Computed values

crystal & case & theory & remark & result \\
\hline
α-cristobalite SiO2(101) surface with 4.9 single silanol groups per nm² & band of the symmetric C-H stretch of CH3 bonded to C (2 modes per cell) at the reacting site after the step O-H* + Hf(MeCp)2Me(OMe) → O-Hf(MeCp)2Me* + MeOH, computational cell 1.6 nm² in area & PBEsol & such values missed their lab check in r2SCAN+rVV10; the product may have lower forms & mean harmonic wavenumber weighted by IR intensity 2949 cm⁻¹ \\
otherwise hydrogen-saturated 2×1 silicon (001) surface & band of the symmetric Ge-H stretch of GeH2 bonded to two Ge (one mode per cell) at the reacting site after the step Ge2H6(g) → Ge2H5* + H* (at the two atoms of one dimer (bare Ge and bare Ge)), computational cell 2.4 nm² in area & r²SCAN+rVV10 & the product may have lower forms & ν̃_harm 2105 cm⁻¹; anharmonic frequency (Morse estimate) 2025 cm⁻¹; ω_harm (D in place of H) 1495 cm⁻¹ \\